Calculations on Y<sub>2</sub>FeSbO<sub>7</sub> (Imma) with r²SCAN+U yield a calculated band gap of 2.43 eV.
With BSE on r²SCAN, we obtain for rhombohedral tetraaluminium tricarbide a C K-edge XLD of 0.94 Mb and an E<sub>CBM</sub> − E<sub>peak</sub> for the first C K-edge XANES peak (BSE) of -3.5 eV.
Calculations on YAgTe<sub>2</sub> (P-42<sub>1</sub>m) (gap: G0W0, wavelength: 589, thickness: 500) with r²SCAN with spin-orbit coupling, by independent particles and with the shift to G0W0's gap yield a polarization-dependent absorption edge shift including spin-orbit effects of 0.40 eV, an absorption coefficient at 589 nm with SOC of 1.87 per μm, a maximum theoretical photovoltaic efficiency of a 500 nm thick absorber layer including spin-orbit coupling of 22.2 % and an ion-clamped dielectric constant (independent-particle approximation, SOC included) of 8.77.
With r²SCAN, we obtain for HgPb<sub>4</sub> (I4/m) a magnetic moment per atom of 0.00 μB per atom.
Calculations on GeP<sub>2</sub>Se<sub>6</sub> (R3) with HSE06 with spin-orbit coupling where it matters, averaged at 300 K, over all directions yield an average hole effective mass (HSE06) of 1.37 m_0.
Calculations on Ni<sub>2</sub>Mn<sub>3</sub>O<sub>8</sub> (C2/m) with r²SCAN+U+rVV10 yield a magnetic moment per atom of 0.38 μB per atom.
Calculations on TmCo2Ga3 (#63) with r²SCAN yield a formation energy per atom of -0.39 eV atom⁻¹.
With r²SCAN, we obtain for Fe<sub>15</sub>GaGe<sub>4</sub> (P4/mmm) a bulk modulus B<sub>0</sub> of 164 GPa.
Calculations on lanthanum magnesium borate (LaMgB<sub>5</sub>O<sub>10</sub>) (P2<sub>1</sub>/c) with r²SCAN yield a magnetic moment per atom of 0.00 μB per atom.
Calculations on InSbS<sub>4</sub> (P2/m) with r²SCAN+rVV10 yield a bulk modulus B<sub>0</sub> of 35 GPa.
Calculations on SrPtSn (Pnma) with G0W0 from r²SCAN yield a hot-electron lifetime at 2 eV (G0W0) of 9.2 fs, an electron inelastic mean free path λ at 2 eV in the G0W0 approximation of 3.0 nm, an electron inelastic mean free path λ at 5 eV in the G0W0 approximation of 0.8 nm, a G0W0 quasiparticle lifetime of holes 2 eV below the Fermi level of 5.2 fs and a G0W0 hole inelastic mean free path at 2 eV of 1.7 nm.
With r²SCAN, we obtain for Li<sub>2</sub>PdO<sub>2</sub> (Immm) a largest principal value of the r2SCAN BTE lattice thermal conductivity tensor at 300 K of 37.38 W m⁻¹ K⁻¹.
With r²SCAN, we obtain for Na<sub>2</sub>Au<sub>3</sub>Ge (R-3m) a volume per atom of 19.6 Å3/atom.
Calculations on ordered Hf<sub>0.5</sub>Zr<sub>0.5</sub> (P-6m2) with r²SCAN yield a bulk modulus B<sub>0</sub> of 105 GPa.
Calculations on Ba<sub>2</sub>Sc<sub>2</sub>O<sub>5</sub> (Pbam) with DD-r²SCANH with spin-orbit coupling yield a calculated band gap of 5.06 eV.
Calculations on Sn<sub>2</sub>Si<sub>2</sub>O<sub>7</sub> (P-1) with r²SCAN+rVV10 yield a volume per atom of 12.4 Å3/atom.
Calculations on Cd<sub>2</sub>TiO<sub>4</sub> (P4<sub>3</sub>22) with HSE06 yield a calculated band gap of 3.39 eV.
Calculations on a (101) slab of stannic selenide (SnSe<sub>2</sub>) (I-42d) with r²SCAN+rVV10 (remark: may be polar) yield an E<sub>surf</sub> of 0.66 J m-2.
Calculations on the (201) surface of Th3Si2 (P4/mbm) with r²SCAN yield a vacuum work function of 3.30 eV.
With r²SCAN, we obtain for the (01-11) surface of Sr9Pb3O2 (P-3m1) (remark: perhaps lowered by a distortion) an E<sub>surf</sub> of 0.62 J m-2.
Calculations on Mg<sub>2</sub>CdSe<sub>3</sub> (Cc) (carriers: holes) with HSE06 with spin-orbit coupling where it matters, averaged at 300 K, over all directions yield an average hole effective mass (HSE06) of 1.14 m_0.
Calculations on Sc<sub>5</sub>HfN<sub>4</sub> (C2/m) with r²SCAN yield a shear modulus of elasticity of 100 GPa and a modulus of elasticity of 246 GPa.
Calculations on La3Ni4Ge4 (Immm) with PBEsol yield a square-wire resistivity ρ (w = 8 nm, T = 300 K) of 85.0 μΩ·cm.
With r²SCAN+rVV10, we obtain for cubic sodium monosulfide a magnetic moment per atom of 0.00 μB per atom.